{"compound": "Sc6 Se1 Te2", "space_group": "C2/m", "method": "DFT-HSE06", "density of states within about 0.4 eV of the Fermi level [states/eV per atom]": 0.568}
{"compound": "rock-salt NpTe", "method": "r2SCAN-L", "density of states within about 0.2 eV of the Fermi level [states/eV per atom]": 2.370, "mean Fermi velocity [10⁵ m/s]": 1.269, "spin polarisation near the Fermi level [%]": 80.06, "largest spin moment on one atom [μB]": 4.134}
{"compound": "RuCoCu2Al5", "space_group": "Imm2", "system": "(010) surface, 12.3 Å film", "method": "DFT-r2SCAN", "remark": "doubtful: it includes the strain energy of another functional's geometry", "surface energy [J/m²]": 1.44}
{"compound": "MgCoZn11", "space_group": "P-1", "system": "neutral Zn vacancy (next to 1 Co, 1 Mg and 12 Zn), 26-atom cell", "method": "AM05", "remark": "doubtful: a label or description may not fit the structure that was computed", "density of states within about 0.4 eV of the Fermi level [states/eV per atom]": 0.338}
{"compound": "Ta2Co2AlSb", "space_group": "I-42d", "system": "(110) surface, 4.1 Å film", "method": "optPBE-vdW", "work function [eV]": 4.44}
{"compound": "Cu1 Sb2 Yb1", "system": "(100) film, thickness ≈ 13 Å, Y substituted for the outermost Yb", "method": "MS-B86bl", "density of states within about 0.2 eV of the Fermi level [states/eV per atom]": 0.437}
{"compound": "S3 Se1 Sn1 V1", "space_group": "Ima2", "method": "r2SCAN+rVV10", "remark": "doubtful: it includes the strain energy of another functional's geometry", "formation energy [eV per atom]": -0.72}
{"compound": "MnBi2S4", "space_group": "P-1", "system": "Fe substituting for Mn (site 2 of 2), 1 in 4", "method": "Hartree-Fock", "remark": "not the ground state", "calculated widest gap near the Fermi level [eV]": 7.446, "calculated gap between filled and empty levels [eV]": 7.446}
{"compound": "Ba1 Ga2 Se6 Si1", "space_group": "P1", "system": "neutral selenium vacancy (site 4 of 6), 30-atom supercell", "method": "LC-ωPBE", "calculated widest gap near the Fermi level [eV]": 7.818, "calculated gap between filled and empty levels [eV]": 7.818, "experiment": "undoped Ba1 Ga2 Se6 Si1 (trigonal, R3): band gap = 2.88 eV"}
{"compound": "(010) Al1 O4 W1 surface", "space_group": "Cmmm", "system": "6.6 Å slab", "method": "DFT-PBEsol", "work function [eV]": 5.30}
{"compound": "Al1 Ba2 O6 Ta1", "space_group": "Fm-3m", "system": "iridium on the tantalum site, 1 in every 4 substituted", "method": "TASK", "net spin moment of the cell [μB]": 1.999, "largest spin moment on one atom [μB]": 1.077}
{"compound": "Pd2 S2 Y7", "system": "(010) film, ca. 15 Å thick, in the ordered crystal's own setting, outermost Y sites occupied by La", "method": "DFT-PBEsol", "mean distance to the nearest neighbour [Å]": 2.798, "height between the outermost atoms [Å]": 13.60, "distance from a replaced site to the nearest atom of the rest of the film [Å]": 2.756}
{"compound": "Cd2 In2 Si1 Sn3 Sr8", "space_group": "Fmm2", "method": "DFT-r2SCAN", "formation energy [eV per atom]": -0.59}
{"compound": "Ce1 Cu2 Si2", "system": "(100) film, ca. 8 Å thick", "method": "PBEsol+SOC", "work function [eV]": 3.97}
{"compound": "La1 P2 Rh2", "space_group": "I4/mmm", "system": "neutral phosphorus on the rhodium site (4-fold site), 30-atom cell, chemical potentials of the pure elements", "method": "MACE-MPA-0 (machine-learned potential)", "formation energy [eV]": 1.91}
{"compound": "Ca1 Rh2", "space_group": "Fd-3m", "system": "neutral rhodium vacancy, 24-atom supercell, Ca-rich conditions", "method": "DFT-PBEsol", "formation energy [eV]": 0.89}